First-principles data

- La$_{2}$TaNbO$_{8}$ in C2, -1.5% biaxial strain in the (100) plane: SevenNet-l3i5 (machine-learned potential) atomic volume 13.9 Å^3/atom
- TiCrP8 in C2: PBEsol+DMFT maximum dynamically screened moment of a d shell in the paramagnetic state 0.686 μB, largest unscreened (instantaneous) d-shell local moment 2.004 μB, quasi-particle mass in units of the bare band mass 1.503
- ScAuPd in P4/mmm: DFT (PBEsol) (remark: without LO-TO splitting) maximum zone-center phonon frequency (no LO-TO splitting) 235 1/cm
- CoAsO$_{4}$ in C2/m: rev-vdW-DF2 (remark: doubtful) directional harmonic mean hole mass ⟨1/m$_{h}$*⟩⁻¹ 3.693 m0
- Zr$_{2}$PtPd in P2$_{1}$/m: MACE-MPA-0 (machine-learned potential) (remark: without LO-TO splitting) maximum zone-center phonon frequency (no LO-TO splitting) 175 1/cm
- C4H3Cl2NS in P21/c, at 6 GPa: TASK directional harmonic mean hole mass ⟨1/m$_{h}$*⟩⁻¹ 1.647 m0
- L10 VRh: HSE06 hybrid DFT elastic modulus C$_{13}$ 188.3 GPa, elastic modulus C$_{33}$ 434.4 GPa, elastic modulus C$_{44}$ 110.4 GPa, ν$_{H}$ 0.338, polycrystalline longitudinal elastic wave velocity v$_{l}$ 6.396 km/s, transverse sound velocity v$_{t}$ of the polycrystalline aggregate 3.162 km/s
- TiPt$_{5}$P in P4/mmm, +3% biaxial strain in the (001) plane: OFR2 DOS near E$_{F}$ (about ±0.2 eV) 0.666 states/eV per atom, energy relative to the unstrained structure 24.20 meV atom⁻¹, average in-plane stress (tensile positive) 8.088 GPa
- Ni3AuSn2Sb in Cm, +3% biaxial strain in the (001) plane: r2SCAN meta-GGA largest Au–ligand distance in the first coordination shell 2.860 Å, strain perpendicular to the (001) plane -2.521 %
- Au$_{5}$Cu$_{3}$ in P4/mmm: DFT (PBEsol) (remark: without LO-TO splitting) maximum zone-center phonon frequency (no LO-TO splitting) 203 1/cm
- V2CrS4Se2 in P3m1: HSE06 hybrid DFT (remark: doubtful: the run may have ended in a false, metastable or unconverged electronic or spin state) largest atomic spin magnetic moment 1.105 μB
- CaTlInPbBr$_{6}$ in R3: r2SCAN meta-GGA atomic volume 37.0 Å^3/atom
- Fe3Co3Ni in I4mm: HSE06 hybrid DFT total magnetic moment per atom 2.18 μB per atom
- Ge$_{9}$Si in I$\bar{4}$: HSE06 hybrid DFT atomic volume 22.6 Å^3/atom
- C$_{6}$H$_{16}$Al$_{2}$Cl$_{4}$N$_{2}$ in P$\bar{1}$: rVV10 computed direct band gap 5.487 eV
- Mn$_{4}$Rh$_{4}$Ir$_{3}$RuSi$_{4}$ in P$\bar{4}$3m: DFT (PBEsol) density ρ 11.37 g/cm³, average nearest-neighbor distance ⟨d$_{NN}$⟩ 2.553 Å, unit-cell parameter a 5.921 Å, mean Ru-site bond distance (CN = 8) 2.547 Å
- Sr$_{3}$Al$_{2}$In$_{4}$ in C2/m: BEEF-vdW DOS near E$_{F}$ (about ±0.2 eV) 0.394 states/eV per atom
- Fe$_{3}$Cu$_{4}$ in R3, +1.5% biaxial strain in the (10-10) plane: PET-OMat-S (machine-learned potential) atomic volume 12.0 Å^3/atom
- MnWP$_{2}$ in P6$_{3}$/mmc: DFT-LDA lowest zone-center optical phonon frequency (negative if imaginary) 108.5 1/cm
- LaCu$_{2}$O$_{4}$ in I4$_{1}$/a: SevenNet-l3i5 (machine-learned potential) (remark: without LO-TO splitting) maximum zone-center phonon frequency (no LO-TO splitting) 572 1/cm
- Hg$_{3}$Zn$_{2}$Se$_{2}$Te$_{3}$ in Imm2: Stillinger-Weber (force field) lowest zone-center optical phonon frequency (negative if imaginary) 32.56 1/cm
- Sr$_{2}$CoGe in R3m, +2% uniaxial strain along [0001], other dimensions held: r2SCAN meta-GGA average nearest-neighbor distance ⟨d$_{NN}$⟩ 2.792 Å, distance from strontium to the closest atom in its first coordination shell 3.189 Å, largest Sr–ligand distance in the first coordination shell 3.191 Å
- Ni$_{6}$CuAgGa$_{4}$ in I4/mmm: PET-OMat-S (machine-learned potential) (remark: doubtful: it relaxed to a cell whose proportions differ from the given one's by over 8%) atomic volume 12.5 Å^3/atom
- TiGeSi$_{2}$O$_{8}$ in Pm: MACE-MPA-0 (machine-learned potential) lowest zone-center optical phonon frequency (negative if imaginary) 151.8 1/cm
- TbCs3F6 in Fm-3m: r2SCAN meta-GGA largest atomic spin magnetic moment 5.863 μB
- Mn$_{3}$FePt$_{4}$ in P4/mmm: LAK (remark: not the ground state) total magnetic moment per atom 2.16 μB per atom
- PdPtLiZn in I4/mmm: DFT (PBEsol) isotropic shear modulus μ (Hill approximation) 59.21 GPa, E$_{VRH}$ 155.3 GPa, elastic modulus C$_{11}$ 229.9 GPa, elastic modulus C$_{12}$ 62.62 GPa, elastic modulus C$_{13}$ 110.5 GPa, elastic modulus C$_{33}$ 209.0 GPa
- HfZr$_{2}$CrC$_{4}$ in C2/m: MACE-MPA-0 (machine-learned potential) (remark: without LO-TO splitting) maximum zone-center phonon frequency (no LO-TO splitting) 678 1/cm
- HfZrI$_{4}$Cl$_{2}$ in C2: HSE06+D3(BJ) (remark: doubtful) computed direct band gap 0.730 eV
- Hf$_{2}$NbSn in Cmcm: DFT (PBEsol) DOS near E$_{F}$ (about ±0.2 eV) 0.792 states/eV per atom, isotropic shear modulus μ (Hill approximation) 52.35 GPa, E$_{VRH}$ 138.9 GPa, ν$_{H}$ 0.327, polycrystalline longitudinal elastic wave velocity v$_{l}$ 4.153 km/s, transverse sound velocity v$_{t}$ of the polycrystalline aggregate 2.105 km/s
- AgGa in Pm$\bar{3}$m: r2SCAN meta-GGA enthalpy of formation 0.13 eV per atom
- La2PtAs2 in P63/mmc: DFT (PBEsol) DOS near E$_{F}$ (about ±0.2 eV) 0.205 states/eV per atom